Calculated properties

| Formula | Case | Method | Remark | Result |
|---|---|---|---|---|
| B in place of one Ni atom 4.2 Å below the Al/Ni-terminated NiAl(110) surface | - | RPBE on rescaled rev-vdW-DF2 geometries | the same calculation in rev-vdW-DF2 missed its lab check on pure metals | reaction energy for substituting B for Ni, consuming BH₃(g) and releasing 3/2 H₂(g) and ferromagnetic Ni(s) 1.96 eV |
| Ru_W defect 3.1 Å beneath the Si-terminated surface of tetragonal WSi₂(112) | - | BEEF-vdW on rescaled rev-vdW-DF2 geometries | the same calculation in rev-vdW-DF2 missed its lab check on pure metals | substitution energy of Ru for W relative to bulk Ru and bulk W -0.55 eV; segregation energy E_seg with respect to the same type of site at a depth of 5.1 Å (negative if this site is favoured) -0.17 eV |
| F in place of one Ti atom 4.7 Å below the Si-terminated C54-TiSi2(111) surface | axes a < b < c, F relaxes off the site | BEEF-vdW on rescaled rev-vdW-DF2 geometries | the same calculation in rev-vdW-DF2 missed its lab check on pure metals; the clean surface is partly reconstructed | E_sub (F from HF(g) − ½H₂(g), Ti to Ti(s)) 4.59 eV |
| one Ga dopant at a first-layer W lattice site of the W(110) slab | - | r2SCAN+rVV10 on rescaled rev-vdW-DF2 geometries | the same calculation in rev-vdW-DF2 missed its lab check on pure metals | Ga-on-W defect formation energy E_f (chemical potentials: gas-phase GaH₃ − 3/2 H₂ for Ga, elemental solid for W) -2.54 eV; segregation energy E_seg with respect to the same type of site at a depth of 4.4 Å (negative if this site is favoured) -1.73 eV |
| Ta_W substitutional defect in amorphous WSi₂ | mean over sites | RPBE on r2SCAN geometries | not checked against measurements; a learned potential made the glass | substitution energy with bulk Ta and bulk W as reference states -0.40 eV |
| Pt in place of one Al atom in the top plane of the Al-terminated Al3Ti(110) surface | - | BEEF-vdW on rescaled rev-vdW-DF2 geometries | the same calculation in rev-vdW-DF2 missed its lab check on pure metals | substitution energy of Pt for Al relative to bulk Pt and bulk Al -0.85 eV; segregation energy E_seg with respect to the same type of site at a depth of 5.4 Å (negative if this site is favoured) -0.14 eV |
| substitutional Sn at the Ni site 0.5 Å below the Ni/Si-terminated NiSi(111) surface | axes b < a < c | rev-vdW-DF2 | this method missed its lab check on pure metals; a host atom moved far off its site | substitution energy (Sn taken from solid α-Sn, Ni returned to ferromagnetic solid Ni) 0.65 eV |
| Sn in place of one Si atom in the top plane of the Si-terminated tetragonal MoSi2(112) surface | - | r2SCAN+rVV10 on rescaled rev-vdW-DF2 geometries | the same calculation in rev-vdW-DF2 missed its lab check on pure metals | substitutional defect formation energy with chemical potentials from solid α-Sn and solid Si -0.39 eV; segregation energy E_seg with respect to the same type of site at a depth of 4.4 Å (negative if this site is favoured) -2.28 eV |
| Al-terminated (001) surface of θ-CuAl₂ with one first-layer Al atom replaced by As | - | rev-vdW-DF2 | this method missed its lab check on pure metals | As-on-Al defect formation energy E_f (chemical potentials: gas-phase AsH₃ − 3/2 H₂ for As, elemental solid for Al) -1.04 eV; segregation energy E_seg with respect to the same type of site at a depth of 4.7 Å (negative if this site is favoured) -0.74 eV |
| Si-terminated NiSi₂(111) slab with Ag substituted at one Si site 1.4 Å below the surface | - | BEEF-vdW on rescaled rev-vdW-DF2 geometries | the same calculation in rev-vdW-DF2 missed its lab check on pure metals | substitution energy of Ag for Si relative to bulk Ag and bulk Si 1.23 eV; segregation energy E_seg with respect to the same type of site at a depth of 4.6 Å (negative if this site is favoured) 0.53 eV |
| one ruthenium atom incorporated on the cobalt sublattice of CoSi₂ at 0.7 Å below the silicon-terminated (111) face | - | r2SCAN+rVV10 on rescaled rev-vdW-DF2 geometries | the same calculation in rev-vdW-DF2 missed its lab check on pure metals; the thin clean slab is slightly more stable with its upper planes slid | substitution energy of Ru for Co relative to solid Ru and ferromagnetic bulk Co 0.26 eV |
| Ag in place of one Ta atom 0.8 Å below the Si-terminated TaSi2(10-12) surface | - | rev-vdW-DF2 | this method missed its lab check on pure metals | substitution energy of Ag for Ta relative to bulk Ag and bulk Ta 1.82 eV; segregation energy E_seg with respect to the same type of site at a depth of 4.2 Å (negative if this site is favoured) -1.83 eV |
| one copper atom incorporated on the platinum sublattice of PtSi at 1.0 Å below the silicon-terminated (011) face | axes b < a < c | RPBE on rescaled rev-vdW-DF2 geometries | the same calculation in rev-vdW-DF2 missed its lab check on pure metals | substitution energy of Cu for Pt relative to bulk Cu and bulk Pt 1.50 eV; segregation energy E_seg with respect to the same type of site at a depth of 4.0 Å (negative if this site is favoured) 0.06 eV |
| substitutional In (Ru site, 0.2 Å deep) in Ru/Si-terminated RuSi(110) (CsCl prototype) | In relaxes off the site | RPBE on rescaled rev-vdW-DF2 geometries | the same calculation in rev-vdW-DF2 missed its lab check on pure metals | In-on-Ru defect formation energy E_f (chemical potentials: gas-phase InH₃ − 3/2 H₂ for In, elemental solid for Ru) -0.56 eV; segregation energy E_seg with respect to the same type of site at a depth of 4.2 Å (negative if this site is favoured) -3.28 eV |
| B_Ti substitutional defect in amorphous TiN | mean over sites | PBEsol on r2SCAN geometries | not checked against measurements; a learned potential made the glass | substitution energy with bulk B and bulk Ti as reference states 2.95 eV |
| I-doped Ti(0001) (one substitutional dopant, site 2.2 Å below the surface) | - | BEEF-vdW on rescaled rev-vdW-DF2 geometries | the same calculation in rev-vdW-DF2 missed its lab check on pure metals; magnetic, but relaxed without spin | E_sub (I from HI(g) − ½H₂(g), Ti to Ti(s)) 1.28 eV |